Calculated properties

At the HSE06 level, delafossite CuTaN2 shows a calculated least direct gap of 1.74 eV.